Computed values

When CrLi2O4 (R-3) is measured, the density is 2.426 g/cm³ (phenacite structure). When rhombohedral CrLi2O4 [R-3] is calculated with r2SCAN, the ΔE_hull is 0.0 meV/atom, the atomization energy per atom is 4.71 eV/atom and the volumetric mass density is 2.47 g/cc.

We ran r2SCAN on SrRhZnSn2 [P4/nmm] and found that its interband part of Im ε(ω) at a photon energy of 3 eV is 9.8 and its interband part of Im ε(ω) at a photon energy of 5 eV is 5.7.